{"compound": "stannite Cu2ZnGeS4", "space_group": "I-42m", "system": "(101) surface, ending in half a plane of Zn over S", "method": "DFT (r2SCAN)", "outward displacement of the outermost Zn atoms relative to the slab centre [Å]": -1.18}
{"compound": "Sr2Ir (110) surface", "space_group": "#225", "system": "a half layer of Sr2Ir termination above Sr2Ir", "method": "DFT (r2SCAN)", "outward displacement of the outermost Ir atoms relative to the slab centre [Å]": -0.31, "outward displacement of the outermost Sr atoms relative to the slab centre [Å]": -0.15}
{"compound": "TiIrGe", "space_group": "Pnma", "system": "(001) surface, ending in Ti over Ge", "method": "DFT (r2SCAN)", "outward displacement of the outermost Ti atoms relative to the slab centre [Å]": -0.18}
{"compound": "TiCuSn (10-10) surface", "space_group": "#186", "system": "CuSn termination above 2 Ti", "method": "DFT (r2SCAN)", "outward displacement of the outermost Cu atoms relative to the slab centre [Å]": 0.13, "outward displacement of the outermost Sn atoms relative to the slab centre [Å]": 0.08}
{"compound": "E-phase TiNiSi (001) surface", "system": "Ni termination above Si", "method": "DFT (r2SCAN)", "outward displacement of the outermost Ni atoms relative to the slab centre [Å]": -0.22}
{"compound": "BaMnSbF (102) surface", "space_group": "#129", "system": "MnF termination above Sb", "method": "r²SCAN+rVV10", "outward displacement of the outermost F atoms relative to the slab centre [Å]": -0.10, "outward displacement of the outermost Mn atoms relative to the slab centre [Å]": -0.33}
{"compound": "ZnHfN2", "space_group": "P3m1", "system": "(11-20) surface, ending in ZnHfN2 over ZnHfN2", "method": "DFT (r2SCAN)", "outward displacement of the outermost Zn atoms relative to the slab centre [Å]": 0.17, "outward displacement of the outermost Hf atoms relative to the slab centre [Å]": -0.19}
{"compound": "MnB (001) surface", "space_group": "#63", "system": "MnB termination above MnB", "method": "DFT (r2SCAN)", "outward displacement of the outermost Mn atoms relative to the slab centre [Å]": 0.03, "outward displacement of the outermost B atoms relative to the slab centre [Å]": -0.07}
{"compound": "green phase BaY2CuO5 (100) surface", "system": "YO2 termination above BaO", "method": "DFT (r2SCAN)", "outward displacement of the outermost Y atoms relative to the slab centre [Å]": -0.24, "outward displacement of the outermost O atoms relative to the slab centre [Å]": -0.11}
{"compound": "Al4SnO7 (100) surface", "space_group": "#31", "system": "a half layer of SnO termination above AlO", "method": "DFT (r2SCAN)", "outward displacement of the outermost Sn atoms relative to the slab centre [Å]": -0.07, "outward displacement of the outermost O atoms relative to the slab centre [Å]": -0.03}
{"compound": "PrMgPt (10-10) surface", "space_group": "#189", "system": "Pr termination above Pt", "method": "DFT (r2SCAN)", "outward displacement of the outermost Pr atoms relative to the slab centre [Å]": -0.14}
{"compound": "La3FeSiS7 (11-20) surface", "space_group": "#173", "system": "a half layer of Fe2Si2S2 termination above 2 S", "method": "DFT (r2SCAN)", "outward displacement of the outermost Fe atoms relative to the slab centre [Å]": -0.60, "outward displacement of the outermost Si atoms relative to the slab centre [Å]": -0.96, "outward displacement of the outermost S atoms relative to the slab centre [Å]": -0.09}